First-principles data

With PBEsol, we obtain for YScAlInN₄ (space group P2/m, No. 10) a hole mass (harmonic mean over directions) of 0.813 m_e, a shear modulus (Hill average) of 111.6 GPa, a Young's modulus (Hill average) of 281.7 GPa, a highest zone-centre vibration of the computed cell of 623.5 cm⁻¹, an energy of mixing from YSc2InN4 and YAl2InN4 in the P2/m structure of 11.79 meV/atom and a Poisson's ratio (Hill average) of 0.262.
With r2SCAN, we obtain for ordered Cs₀.₇₅Na₀.₂₅Te (space group Immm, No. 71) a hole mass (harmonic mean over directions) of 1.039 m_e.
With r2SCAN, we obtain for Ca₂WO₅ (space group C2, No. 5) (remark: doubtful) a hole mass (harmonic mean over directions) of 2.442 m_e.
With r2SCAN, we obtain for InSeO₃F (space group P1̄, No. 2) a hole mass (harmonic mean over directions) of 1.740 m_e.
With BEEF-vdW, we obtain for Ba₂AuN (space group R3m, No. 160) a hole mass (harmonic mean over directions) of 1.222 m_e.
Calculations on a freestanding sheet of Sn₂PtS₄Se₂ (space group Cm, No. 8) (1 ML) with rev-vdW-DF2 yield a hole mass (harmonic mean over directions) of 0.402 m_e.
Calculations on CoRhTe₂Br₂ (space group Pm, No. 6) with r²SCAN+rVV10 (remark: doubtful) yield a hole mass (harmonic mean over directions) of 1.922 m_e.
With r2SCAN, we obtain for ScIn2Ga4AlAs8 (space group Pm) a hole mass (harmonic mean over directions) of 0.192 m_e and an energy of mixing from In3Ga4AlAs8 and Sc3Ga4AlAs8 in the Pm structure of 2.668 meV/atom.
With r2SCAN, we obtain for Cs₄BaSrCd₂As₄ (space group I4̄2m, No. 121) a hole mass (harmonic mean over directions) of 2.388 m_e, a shear modulus (Hill average) of 9.71 GPa, a Young's modulus (Hill average) of 25.33 GPa, an energy of mixing from Cs2SrCdAs2 and Cs2BaCdAs2 in the P-4m2 structure of 1.583 meV/atom, a Poisson's ratio (Hill average) of 0.304 and a longitudinal speed of sound in a polycrystal of 2.690 km/s.
Calculations on a sheet of InSb3S6 (space group P21/m) (2 layers) with LDA (remark: doubtful: the cells may differ in a second way, such as a distortion that only some of them made, so their differences needn't come from the stated change) yield a hole mass (harmonic mean over directions) of 0.695 m_e.
Calculations on CuAgCdSiS₂Te₂ (space group C2, No. 5) with PBEsol (remark: doubtful: the gap is so narrow that the bands may be inverted) yield a hole mass (harmonic mean over directions) of 0.472 m_e.
With r2SCAN, we obtain for CsSbF₄ (space group C2, No. 5) (remark: doubtful) a hole mass (harmonic mean over directions) of 5.025 m_e.
With SCAN+rVV10, we obtain for Cd₃HgSSe₃ (space group Amm2, No. 38) a hole mass (harmonic mean over directions) of 0.135 m_e and an energy of mixing from Cd4SSe3 and Hg4SSe3 in the Amm2 structure of 8.961 meV/atom.
With HSE06, we obtain for a sheet of V2CdCl6 (space group C2/m) (1 layer) (remark: not the ground state; doubtful) a hole mass (harmonic mean over directions) of 4.934 m_e.
With r2SCAN, we obtain for Ba₂MgB₂S₆ (space group C2/m, No. 12) a hole mass (harmonic mean over directions) of 0.757 m_e.
With EV93, we obtain for Al5P4Sb (space group Cm) a hole mass (harmonic mean over directions) of 0.367 m_e.